Computed values

Calculations on orthorhombic nickel monosilicide (Pnma, orthorhombic) ((100) biaxial strain, ε∥ = +2%, ε⊥ = 0) with DFT (PBEsol) (remark: doubtful) yield a DOS near EF (about ±0.2 eV) of 0.259 states/eV per atom. Calculations on VNi (P21/m, monoclinic) (+1.6% axial strain in the [010] direction) with DFT (PBEsol) (remark: without LO-TO splitting) yield a highest optical phonon frequency at Γ of 291 cm⁻¹. Calculations on Pb4SSe2Te (P2/m, monoclinic) ((001) biaxial strain, ε = -0.8%) with HSE06 hybrid DFT yield a calculated minimum direct energy gap of 0.606 eV. Calculations on Hf3ZrIn2C2 (P3m1, trigonal) with r2SCAN meta-GGA yield a resistivity ρ at 300 K of 13.3 uOhm cm. With MEAM (force field), we obtain for D022 VPd3 (I4/mmm, tetragonal) (remark: without LO-TO splitting) a highest optical phonon frequency at Γ of 268 cm⁻¹. With r2SCAN meta-GGA, we obtain for Sc2InAl2N5 (R-3m) (-3.6% biaxial strain in the (0001) plane) a calculated minimum direct energy gap of 1.776 eV. Calculations on AlS (aluminum monosulfide) (P63/mmc, hexagonal) (external pressure of 1.5 GPa) with r2SCAN+rVV10 yield a V/N of 20.9 Å3/atom. Calculations on CdZn2S3 (I-4m2, tetragonal) with DFT (PBEsol) yield a minimum optical phonon frequency ω_min at the Γ point (imaginary modes negative) of 60.02 cm⁻¹, a mean κ_lat (T = 300 K) of 13.10 W m-1 K-1, a lattice thermal conductivity perpendicular to the c axis at room temperature of 14.45 W m-1 K-1 and an average lattice thermal conductivity of the isotopically pure crystal at room temperature of 13.99 W m-1 K-1. With DFT (PBEsol), we obtain for Hf2TiMnAl3 (P6mm, hexagonal) a magnetic moment per atom of 0.16 μB per atom. With DFT (PBEsol), we obtain for Sr4SnGeO8 (C2/m, monoclinic) a conduction-band effective mass of 0.37 mₑ. With DFT (PBEsol), we obtain for Ge (germanium) (C2/m, monoclinic) a calculated VBM–CBM gap of 0.00 eV. Calculations on CsRb3K2As2 (P3m1, trigonal) (+2% axial strain in the [0001] direction) with DFT (PBEsol) (remark: without LO-TO splitting) yield a highest optical phonon frequency at Γ of 128 cm⁻¹. With DFT-LDA, we obtain for LaInGaSn (Pmmm, orthorhombic) a V/N of 23.9 Å3/atom. Calculations on Zn2SeTe (R3m, rhombohedral) with HSE06 hybrid DFT yield a calculated VBM–CBM gap of 1.53 eV. As measured, ZnSe0.5Te0.5 (alloy, F-43m) has a band gap of 2.3 eV. With r2SCAN meta-GGA, we obtain for Fr4BiAsSb4 (Fmm2, orthorhombic) (remark: doubtful) a conduction-band effective mass of 1.56 mₑ. Calculations on Pb2ZnSnS4 (Pmm2, orthorhombic) (lattice parameters set to Pb2CdSnS4 values) with optB86b-vdW yield a calculated VBM–CBM gap of 0.00 eV. With HSE06 hybrid DFT, we obtain for Mn2C (Pnnm, orthorhombic) (remark: doubtful) a magnetic moment per atom of 2.01 μB per atom. With r2SCAN meta-GGA, we obtain for MgHg2ZnTe4 (P3m1) a minimum optical phonon frequency ω_min at the Γ point (imaginary modes negative) of 17.84 cm⁻¹. Calculations on TaTiMo10 (C2/m, monoclinic) with MS0 yield a DOS near EF (about ±0.4 eV) of 0.485 states/eV per atom. With DFT (PBEsol), we obtain for Mg4O3F2 (C2/m, monoclinic) an ε(0) of 7.8. With AM05+SOC, we obtain for ScZrInGa (P4mm, tetragonal) (remark: doubtful) a mean Fermi velocity ⟨vF⟩ of 2.443 10⁵ m/s. With MACE-MPA-0 (machine-learned potential), we obtain for ZrNbRuC (P63mc, hexagonal) (remark: without LO-TO splitting) a highest optical phonon frequency at Γ of 525 cm⁻¹. Calculations on CdHgZn2S4 (Cm) (-0.75% uniaxial strain along [010]) with HSE06 hybrid DFT yield a calculated minimum direct energy gap of 2.010 eV. Calculations on Mo3S4Se2 (P3m1) with HISS yield a calculated VBM–CBM gap of 0.00 eV. Calculations on AgMg2GaS4 (I-42m) with DFT (PBEsol) yield a minimum optical phonon frequency ω_min at the Γ point (imaginary modes negative) of 60.14 cm⁻¹, a one-third of the trace of the high-frequency dielectric tensor of 5.405, a mean κ_lat (T = 300 K) of 3.542 W m-1 K-1, a lattice thermal conductivity perpendicular to the c axis at room temperature of 3.739 W m-1 K-1, a lattice thermal conductivity κL along c at room temperature of 3.149 W m-1 K-1 and an average lattice thermal conductivity of the isotopically pure crystal at room temperature of 3.573 W m-1 K-1. With HSE06 hybrid DFT, we obtain for Ir3Si2Al (P4/mmm, tetragonal) (remark: without LO-TO splitting) a highest optical phonon frequency at Γ of 456 cm⁻¹. Calculations on KTaF6 (R-3) with DD-PBE0 yield a calculated minimum direct energy gap of 13.80 eV. Calculations on Au2HgSiTe4 (I-42m, tetragonal) with optB88-vdW (remark: without LO-TO splitting) yield a highest optical phonon frequency at Γ of 313 cm⁻¹. Calculations on Mg6CdO7 (R-3m, rhombohedral) with PET-MAD-S 1.6 (machine-learned potential) yield a bulk elastic modulus of 160 GPa. Calculations on YPd2CuGa2 (P-3m1, trigonal) with optB88-vdW yield a DOS near EF (about ±0.2 eV) of 0.449 states/eV per atom. With DFT (PBEsol), we obtain for MoTa2W3 (P4/mmm, tetragonal) a heat of formation of -0.10 eV per atom. With r2SCAN meta-GGA, we obtain for TiCu3 (P63/mmc, hexagonal) (lattice parameters set to TiRh3 values) a mean nearest-neighbour distance of 2.664 angstrom and an average nearest-neighbor distance at the 12-coordinate Cu site of 2.700 angstrom.